Relaxed structures from a DFT study of interstitial O at the threading screw (c-type) dislocation in AlN (P63mc)

They can include metastable forms and reference structures, such as a clean host or a free molecule. Learned potentials proposed many of the starting structures, and made any amorphous part.

The defect in the dipole's cell (Al336N336O), relaxed in r2SCAN:
673
Lattice="17.0646 -18.8737 2.4891 20.2065 18.8737 -2.4891 0 0 9.9566" pbc="T T T"
N 26.652 11.676 -1.414
N 17.38 11.679 -1.313
N 15.843 14.341 -1.277
N 20.466 11.694 -1.194
N 23.56 11.694 -1.229
N 18.92 14.408 -1.081
Al 14.229 9.903 -1.016
N 22.02 14.403 -1.038
Al 26.676 9.875 -0.872
Al 15.796 7.231 -0.819
Al 17.352 9.889 -0.755
Al 15.798 12.551 -0.804
N 20.467 17.107 -0.78
Al 25.106 7.2 -0.748
Al 23.562 9.891 -0.686
Al 25.128 12.576 -0.67
Al 17.337 4.509 -0.555
Al 18.895 7.194 -0.643
Al 22.001 7.194 -0.619
Al 20.454 9.89 -0.646
Al 18.907 12.588 -0.608
Al 22.016 12.585 -0.564
Al 20.439 4.501 -0.467
Al 23.548 4.5 -0.521
Al 17.349 15.275 -0.481
Al 20.466 15.277 -0.373
Al 18.885 1.812 -0.234
Al 21.984 1.809 -0.229
N 4.921 4.514 -0.107
N 31.11 1.769 0.033
Al 1.815 0.887 0.097
Al 4.91 0.887 0.094
Al 35.968 0.883 0.147
N 7.985 4.628 0.096
Al 14.108 -0.924 0.196
N 9.338 2.088 0.177
N 32.815 4.484 0.195
Al 26.524 -0.943 0.271
Al 7.949 0.933 0.253
Al 32.777 0.876 0.279
N 9.6 7.226 0.402
Al 15.762 -3.585 0.49
Al 25.063 -3.594 0.505
Al 6.461 3.604 0.481
N 11.159 9.92 0.547
N 11.07 -4.512 0.601
Al 29.639 -1.437 0.594
N 11.159 4.521 0.589
N 29.76 -4.496 0.69
Al 11.064 1.506 0.674
N 29.683 4.488 0.674
Al 12.665 -3.535 0.823
Al 7.983 6.363 0.807
N 12.708 7.223 0.762
Al 26.6 -6.332 0.887
Al 28.061 -3.746 0.931
Al 31.297 3.516 0.892
Al 9.451 3.785 0.884
N 28.183 7.187 0.88
N 14.258 9.92 0.887
N 12.87 1.972 1.036
N 26.636 9.874 1.029
N 7.988 -4.492 1.06
N 31.442 -1.922 1.071
N 26.574 4.535 1.117
N 14.276 4.565 1.098
N 15.812 7.222 1.081
N 25.064 7.205 1.148
N 17.363 9.904 1.142
N 15.816 12.608 1.089
Al 11.134 -6.296 1.179
N 9.572 -1.739 1.228
Al 11.118 6.32 1.168
N 23.539 9.901 1.214
N 25.101 12.594 1.233
Al 9.577 -9.003 1.319
Al 29.737 -6.278 1.282
N 28.018 1.887 1.303
N 17.335 4.48 1.344
Al 29.779 6.273 1.28
N 18.895 7.187 1.257
N 21.984 7.19 1.282
Al 12.673 9.017 1.321
N 20.451 9.898 1.254
N 18.916 12.608 1.291
N 22.007 12.604 1.335
N 4.914 -4.478 1.353
N 20.428 4.478 1.434
N 23.517 4.487 1.379
N 17.378 15.314 1.41
Al 9.573 -3.622 1.514
N 6.443 -1.776 1.533
Al 28.225 8.977 1.469
Al 14.225 11.711 1.486
N 20.47 15.304 1.524
Al 8.024 -6.307 1.554
Al 31.326 -3.622 1.637
N 15.759 1.752 1.579
N 25.027 1.789 1.564
Al 12.7 3.692 1.558
Al 28.157 3.723 1.629
Al 26.639 6.331 1.645
Al 14.232 6.355 1.578
Al 15.785 9.018 1.628
N 3.366 -1.77 1.677
N 34.397 -1.748 1.673
N 18.864 1.772 1.667
N 21.961 1.775 1.672
Al 25.101 8.994 1.722
Al 26.66 11.648 1.67
Al 17.327 6.303 1.816
Al 18.893 8.992 1.806
Al 21.999 8.993 1.839
Al 17.349 11.692 1.761
Al 23.561 11.687 1.85
Al 15.788 14.395 1.761
Al 6.481 -3.611 1.921
Al 15.763 3.611 1.915
Al 20.436 6.296 1.914
Al 23.541 6.303 1.862
Al 20.455 11.688 1.882
N 17.289 -0.929 1.986
N 20.402 -0.922 1.973
N 23.486 -0.924 2.001
N 1.81 0.926 1.996
N 4.913 0.933 1.999
Al 29.421 0.944 1.954
N 35.961 0.931 2.038
Al 25.08 3.624 1.96
Al 18.906 14.383 2
Al 22.018 14.379 2.04
Al 3.371 -3.6 2.084
N 14.086 -0.976 2.116
N 26.487 -0.909 2.118
N 7.954 0.944 2.117
Al 18.87 3.604 2.074
Al 21.977 3.605 2.087
Al 7.892 -0.883 2.228
N 29.391 -0.762 2.195
Al 10.676 -0.711 2.207
Al 14.126 0.949 2.186
N 32.755 0.965 2.186
N 18.874 -14.374 2.333
N 18.861 -3.613 2.253
N 21.973 -3.611 2.268
Al 32.727 -0.962 2.29
Al 4.907 -0.909 2.342
Al 17.302 0.911 2.333
Al 23.502 0.915 2.349
Al 26.518 0.918 2.253
Al 20.469 17.072 2.289
N 15.746 -14.38 2.427
N 20.424 -6.296 2.433
N 15.746 -3.621 2.385
N 25.082 -3.612 2.411
Al 1.814 -0.908 2.385
Al 35.964 -0.908 2.389
Al 20.411 0.911 2.363
N 10.979 1.006 2.437
N 6.48 3.628 2.387
N 17.314 -11.693 2.513
N 20.428 -11.676 2.483
N 18.871 -8.992 2.517
N 21.98 -8.973 2.55
N 17.313 -6.305 2.487
N 23.541 -6.296 2.529
N 23.526 -11.634 2.604
N 15.762 -9.012 2.629
N 14.194 -11.694 2.689
N 25.103 -8.976 2.733
N 14.206 -6.348 2.688
N 12.637 -3.687 2.728
Al 15.732 -1.771 2.724
Al 18.852 -1.783 2.659
Al 21.949 -1.782 2.671
Al 3.363 1.785 2.678
N 9.556 3.707 2.742
N 8.029 6.34 2.707
N 26.652 -6.291 2.788
N 28.171 -3.608 2.795
Al 25.014 -1.779 2.777
Al 6.443 1.792 2.776
Al 34.401 1.758 2.789
N 31.31 3.697 2.783
Al 17.322 -15.295 2.879
Al 20.428 -15.291 2.857
N 12.641 -9.005 2.884
Al 20.418 -4.479 2.906
Al 28.097 -1.725 2.922
Al 14.208 -15.304 3.042
Al 18.878 -12.597 3.033
N 11.074 -11.695 2.994
Al 17.32 -4.484 2.962
Al 23.521 -4.479 2.988
Al 9.496 1.861 3.045
Al 4.913 4.492 2.968
Al 15.773 -12.605 3.134
Al 21.975 -12.579 3.079
Al 17.332 -9.905 3.142
Al 20.427 -9.885 3.105
Al 18.877 -7.187 3.066
Al 21.973 -7.173 3.093
N 11.087 -6.312 3.079
N 11.159 6.294 3.068
Al 23.517 -9.857 3.221
N 9.537 -9 3.217
Al 15.787 -7.215 3.19
N 29.784 -6.231 3.185
Al 14.24 -4.547 3.173
Al 7.98 4.535 3.227
N 29.736 6.286 3.179
N 12.71 8.992 3.222
Al 14.227 -9.907 3.323
Al 25.074 -7.176 3.273
Al 26.609 -4.477 3.265
Al 12.725 -1.965 3.316
Al 31.404 1.955 3.34
Al 32.901 4.523 3.258
Al 12.667 -12.609 3.377
N 9.432 -3.728 3.383
N 28.194 8.98 3.368
N 14.27 11.695 3.384
Al 26.637 -9.856 3.474
Al 12.68 -7.215 3.476
N 7.964 -6.335 3.455
N 12.667 3.533 3.456
N 28.047 3.785 3.482
N 14.246 6.284 3.472
N 26.593 6.348 3.544
Al 9.567 7.212 3.472
N 15.808 8.988 3.527
Al 11.124 -9.911 3.622
Al 28.193 -7.153 3.585
N 31.341 -3.458 3.562
N 29.617 1.516 3.623
N 25.079 9.001 3.622
Al 11.127 9.915 3.624
N 26.643 11.665 3.57
N 15.902 14.34 3.648
Al 11.105 -4.525 3.667
Al 11.075 4.512 3.686
N 17.343 6.274 3.715
N 18.911 8.973 3.705
N 21.999 8.986 3.741
N 17.391 11.667 3.656
N 23.558 11.7 3.75
Al 9.572 -7.219 3.838
Al 29.732 -4.426 3.758
N 6.442 -3.577 3.831
N 10.97 -1.368 3.801
N 15.779 3.567 3.806
Al 29.766 4.488 3.757
N 20.44 6.274 3.814
N 23.526 6.285 3.764
N 20.471 11.689 3.783
N 25.054 3.595 3.867
Al 12.662 7.208 3.851
N 18.947 14.39 3.9
N 22.034 14.402 3.94
N 3.355 -3.572 3.984
N 18.876 3.575 3.972
N 21.971 3.576 3.986
Al 28.22 7.191 3.951
Al 14.226 9.9 3.966
N 7.917 -0.865 4.074
N 14.118 0.868 4.101
N 26.554 0.915 4.106
Al 26.667 9.871 4.112
Al 7.977 -4.599 4.176
Al 9.296 -2.058 4.205
N 4.898 -0.874 4.24
N 32.821 -0.856 4.218
N 17.3 0.877 4.226
N 23.511 0.884 4.25
Al 27.987 2.073 4.226
Al 14.193 4.497 4.152
Al 15.772 7.2 4.158
Al 25.081 7.226 4.238
Al 17.348 9.877 4.22
Al 15.822 12.55 4.155
N 20.525 17.104 4.19
N 1.817 -0.875 4.282
N 35.988 -0.868 4.276
N 20.416 0.881 4.262
Al 12.451 1.771 4.259
Al 26.586 4.609 4.25
Al 18.883 7.188 4.334
Al 20.45 9.887 4.332
Al 23.553 9.9 4.294
Al 25.128 12.58 4.309
Al 4.915 -4.504 4.432
Al 17.306 4.498 4.42
Al 21.988 7.198 4.361
Al 18.914 12.576 4.371
Al 22.018 12.586 4.415
Al 20.423 4.499 4.512
Al 23.524 4.51 4.459
Al 17.393 15.27 4.488
N 15.801 -1.827 4.619
N 18.886 -1.812 4.558
N 21.997 -1.807 4.572
Al 31.264 -1.795 4.647
N 3.396 1.814 4.578
Al 15.699 1.806 4.598
Al 20.486 15.276 4.6
Al 6.447 -1.808 4.67
N 25.138 -1.797 4.68
Al 34.407 -1.795 4.692
N 6.531 1.815 4.678
Al 18.852 1.809 4.737
Al 25.059 1.831 4.681
N 34.475 1.817 4.684
N 17.32 -15.262 4.778
N 20.435 -15.258 4.757
N 20.439 -4.497 4.807
Al 3.366 -1.806 4.761
N 28.302 -1.754 4.837
Al 21.966 1.811 4.754
N 14.199 -15.262 4.936
N 18.882 -12.578 4.933
N 17.328 -4.511 4.861
N 23.567 -4.49 4.892
N 9.71 1.865 4.903
N 4.946 4.505 4.87
N 15.764 -12.581 5.034
N 21.992 -12.563 4.98
N 17.33 -9.901 5.042
N 20.439 -9.88 5.006
N 18.883 -7.196 4.967
N 21.997 -7.179 4.994
N 23.549 -9.861 5.12
N 15.788 -7.236 5.089
N 14.266 -4.624 5.069
N 12.916 -2.084 5.149
Al 17.341 -0.882 5.059
Al 20.434 -0.882 5.052
Al 23.544 -0.875 5.084
Al 1.839 0.887 5.074
Al 4.949 0.884 5.082
Al 36.021 0.883 5.116
N 8.063 4.526 5.117
Al 17.321 -17.093 5.185
N 14.211 -9.89 5.222
N 25.118 -7.178 5.171
N 26.702 -4.474 5.16
Al 14.303 -0.928 5.223
Al 26.684 -0.832 5.159
Al 8.14 0.927 5.182
N 31.539 1.946 5.16
N 32.882 4.553 5.161
N 12.657 -12.551 5.271
Al 18.884 -3.58 5.332
Al 21.988 -3.577 5.345
N 29.572 -1.027 5.306
Al 32.989 0.895 5.295
Al 18.88 -14.395 5.411
N 26.674 -9.867 5.373
N 12.651 -7.219 5.378
Al 29.853 1.043 5.442
N 9.612 7.209 5.37
Al 15.775 -14.403 5.503
N 11.092 -9.902 5.522
N 28.245 -7.168 5.483
Al 20.432 -6.276 5.512
Al 15.789 -3.6 5.451
Al 25.099 -3.566 5.504
Al 6.485 3.586 5.476
N 11.156 9.898 5.522
Al 17.334 -11.702 5.591
Al 20.429 -11.685 5.561
Al 18.883 -8.988 5.594
Al 21.978 -8.969 5.63
Al 17.337 -6.292 5.562
Al 23.537 -6.269 5.611
N 11.093 -4.515 5.566
N 11.18 4.514 5.579
Al 23.517 -11.658 5.691
Al 15.795 -9.013 5.71
N 9.542 -7.212 5.739
N 29.85 -4.441 5.666
Al 11.191 -1.5 5.651
N 29.745 4.481 5.653
N 12.705 7.204 5.748
Al 14.236 -11.688 5.766
Al 25.085 -8.968 5.81
Al 14.268 -6.358 5.781
Al 9.584 3.538 5.804
Al 8.021 6.305 5.777
Al 26.646 -6.266 5.856
Al 12.801 -3.78 5.857
Al 28.216 -3.521 5.854
Al 31.404 3.634 5.914
N 28.193 7.188 5.853
N 14.261 9.894 5.864
Al 12.68 -9.009 5.962
N 9.385 -1.966 6.017
N 14.265 4.494 6.034
N 26.65 9.891 6.011
Al 11.126 -11.696 6.078
Al 11.134 -6.314 6.145
N 7.977 -4.557 6.08
N 28.158 1.823 6.073
N 26.633 4.506 6.148
N 15.808 7.196 6.054
N 25.085 7.197 6.137
N 17.374 9.873 6.118
N 15.859 12.535 6.055
N 12.682 1.744 6.2
Al 11.115 6.297 6.158
Al 29.784 6.27 6.245
N 18.902 7.177 6.235
N 20.458 9.891 6.234
N 23.549 9.9 6.194
N 25.114 12.604 6.209
Al 9.578 -9.004 6.296
Al 29.748 -6.248 6.26
N 4.918 -4.472 6.331
N 17.339 4.48 6.323
N 21.995 7.184 6.263
Al 12.674 9 6.3
N 18.927 12.594 6.273
N 22.017 12.602 6.315
N 20.44 4.473 6.413
N 23.542 4.47 6.36
Al 28.233 8.98 6.445
N 17.389 15.297 6.399
Al 9.553 -3.685 6.539
N 31.724 -1.865 6.529
N 15.81 1.779 6.502
Al 12.678 3.626 6.489
Al 14.227 6.309 6.532
Al 14.239 11.683 6.453
N 20.485 15.303 6.501
Al 8.019 -6.347 6.557
N 34.579 -1.774 6.59
N 6.498 -1.746 6.566
N 25.126 1.745 6.582
N 18.888 1.773 6.638
Al 28.236 3.587 6.556
Al 26.668 6.314 6.631
Al 15.786 8.996 6.601
Al 26.685 11.679 6.647
Al 31.425 -3.688 6.672
N 3.398 -1.766 6.661
N 21.996 1.769 6.654
Al 25.115 8.996 6.702
Al 17.372 11.652 6.743
Al 17.331 6.3 6.794
Al 23.555 6.293 6.84
Al 18.903 8.979 6.786
Al 22.009 8.989 6.818
Al 23.575 11.689 6.827
Al 15.86 14.275 6.781
Al 6.49 -3.605 6.9
Al 15.771 3.614 6.892
Al 25.114 3.598 6.938
Al 20.445 6.291 6.893
Al 20.467 11.683 6.862
N 17.34 -0.929 6.964
N 20.442 -0.923 6.951
N 23.565 -0.93 6.977
Al 30.267 -0.92 7.044
N 1.848 0.928 6.975
N 4.962 0.935 6.978
N 36.03 0.933 7.023
Al 18.881 3.604 7.049
Al 18.926 14.375 6.975
Al 22.033 14.379 7.017
N 17.352 -17.059 7.083
Al 3.383 -3.598 7.066
N 26.777 -0.98 7.085
N 14.3 -0.939 7.087
N 8.166 0.981 7.102
Al 21.993 3.6 7.067
N 18.88 -3.613 7.233
N 21.994 -3.612 7.244
Al 8.129 -0.944 7.172
Al 11.569 0.724 7.177
O 30.251 0.809 7.208
Al 14.357 0.888 7.197
Al 26.76 0.928 7.181
N 33.007 0.936 7.17
N 18.889 -14.374 7.311
Al 4.954 -0.906 7.325
Al 33.133 -0.892 7.329
Al 17.344 0.912 7.306
Al 20.438 0.911 7.34
Al 23.556 0.909 7.324
Al 20.499 17.067 7.279
N 15.771 -14.373 7.403
N 20.433 -6.297 7.412
N 15.771 -3.624 7.357
N 25.113 -3.616 7.395
N 11.279 -0.994 7.409
Al 1.855 -0.905 7.366
Al 36.064 -0.907 7.375
N 6.502 3.625 7.372
N 17.325 -11.689 7.491
N 20.44 -11.681 7.462
N 18.878 -8.993 7.495
N 21.989 -8.982 7.529
N 17.323 -6.307 7.463
N 23.549 -6.295 7.509
N 23.55 -11.667 7.587
N 15.77 -9.004 7.61
Al 18.886 -1.783 7.64
Al 21.992 -1.782 7.646
N 14.213 -11.671 7.667
N 25.105 -8.989 7.707
N 14.222 -6.334 7.682
N 26.659 -6.321 7.745
N 12.695 -3.701 7.716
N 28.229 -3.669 7.739
Al 15.808 -1.788 7.745
Al 25.123 -1.767 7.722
Al 3.396 1.788 7.654
Al 6.518 1.774 7.712
N 9.613 3.69 7.71
N 8.04 6.348 7.669
Al 20.445 -15.292 7.834
Al 34.494 1.787 7.815
N 31.316 3.601 7.797
Al 17.34 -15.294 7.856
N 12.646 -8.996 7.863
Al 17.335 -4.489 7.937
Al 20.432 -4.48 7.884
Al 4.926 4.485 7.95
Al 14.238 -15.297 8.007
Al 18.887 -12.597 8.011
N 11.088 -11.683 7.981
Al 18.884 -7.189 8.045
N 11.092 -6.287 8.046
Al 23.535 -4.475 7.97
Al 12.756 -1.854 8.017
Al 15.783 -12.598 8.11
Al 21.986 -12.59 8.06
Al 17.337 -9.902 8.122
Al 20.432 -9.889 8.084
Al 21.98 -7.178 8.071
Al 31.416 1.762 8.083
N 29.735 6.247 8.149
N 11.163 6.313 8.059
Al 23.528 -9.879 8.196
N 9.542 -8.983 8.197
Al 15.797 -7.211 8.178
Al 25.078 -7.19 8.244
N 29.779 -6.291 8.16
Al 14.269 -4.53 8.201
Al 26.626 -4.518 8.211
Al 8.008 4.548 8.156
N 12.711 8.999 8.2
Al 14.235 -9.894 8.304
Al 28.142 -1.93 8.292
Al 9.524 1.968 8.299
Al 32.898 4.476 8.257
N 28.199 8.967 8.345
Al 12.695 -12.576 8.361
Al 26.636 -9.876 8.449
Al 12.683 -7.205 8.449
N 9.584 -3.526 8.437
N 12.819 3.732 8.358
N 14.287 6.338 8.433
N 14.264 11.69 8.356
N 8.005 -6.278 8.452
N 31.441 -3.78 8.521
N 28.169 3.519 8.476
N 26.637 6.286 8.525
Al 9.568 7.212 8.456
N 15.818 9.005 8.503
Al 11.127 -9.901 8.603
Al 28.186 -7.183 8.565
Al 11.145 4.526 8.646
N 25.095 8.985 8.598
Al 11.123 9.901 8.603
Al 11.177 -4.506 8.664
N 29.893 -1.334 8.723
Al 29.799 4.458 8.735
N 17.356 6.284 8.697
N 23.542 6.273 8.739
N 18.915 8.979 8.687
N 22.005 8.984 8.718
Al 9.589 -7.201 8.829
Al 29.759 -4.513 8.752
N 6.472 -3.562 8.792
N 11.281 1.374 8.778
N 15.811 3.581 8.802
N 25.081 3.562 8.833
N 20.45 6.275 8.793
Al 12.679 7.22 8.818
N 18.896 3.576 8.948
Al 28.234 7.178 8.937
N 3.375 -3.571 8.965
N 14.335 0.869 9.045
N 21.988 3.574 8.965
Al 8.058 -4.491 9.134
N 8.136 -0.862 9.087
N 26.661 0.838 9.103
Al 31.589 -2.03 9.195
Al 9.8 -1.767 9.247
N 4.955 -0.872 9.218
N 33.009 -0.853 9.168
N 17.354 0.878 9.206
N 20.434 0.88 9.238
N 23.528 0.871 9.218
Al 12.955 2.062 9.179
Al 26.645 4.525 9.189
Al 14.274 4.603 9.151
N 1.842 -0.876 9.265
N 36.024 -0.877 9.277
Al 4.945 -4.494 9.407
Al 28.066 1.938 9.449
N 18.851 -1.811 9.54
N 21.956 -1.814 9.543
Al 6.554 -1.801 9.586
N 15.719 -1.812 9.647
N 25.03 -1.827 9.613
N 3.365 1.816 9.553
N 6.451 1.832 9.607
Al 15.805 1.812 9.639
Al 25.09 1.804 9.623
N 20.449 -15.257 9.734
Al 3.403 -1.805 9.733
Al 34.471 -1.808 9.738
N 34.371 1.807 9.716
N 17.336 -15.256 9.758
N 17.3 -4.504 9.84
N 20.418 -4.499 9.784
N 14.224 -15.257 9.912
N 18.883 -12.574 9.911
N 18.87 -7.193 9.946
N 23.53 -4.506 9.869
N 12.539 -1.862 9.876
N 15.766 -12.575 10.01
N 21.994 -12.57 9.96
N 17.321 -9.891 10.022
N 20.432 -9.881 9.984
N 21.982 -7.186 9.97
Al 17.299 -0.88 10.048
Al 20.406 -0.884 10.029
N 23.539 -9.873 10.094
N 15.76 -7.209 10.075
N 25.086 -7.219 10.144
N 26.598 -4.609 10.106
N 14.185 -4.525 10.091
N 27.911 -2.087 10.101
Al 23.491 -0.886 10.054
Al 17.362 -17.085 10.169
N 14.203 -9.894 10.204
N 12.652 -12.585 10.262
N 12.635 -7.212 10.348
Al 18.864 -3.58 10.31
Al 21.965 -3.58 10.323
Al 18.89 -14.391 10.389
N 26.667 -9.875 10.352
Al 15.787 -14.391 10.48
Al 20.43 -11.686 10.539
N 11.089 -9.91 10.502
N 28.222 -7.194 10.47
Al 17.323 -6.285 10.544
Al 20.421 -6.277 10.49
Al 17.332 -11.695 10.569
Al 18.877 -8.986 10.573
Al 21.972 -8.974 10.606
Al 23.522 -6.282 10.584
Al 14.23 -11.697 10.747
Al 23.52 -11.665 10.66
Al 15.78 -9 10.689
N 9.545 -7.206 10.726
Al 25.071 -8.99 10.788
Al 14.225 -6.305 10.753
Al 12.674 -9.003 10.94
Al 11.122 -11.709 11.052
N 17.315 -17.061 12.069
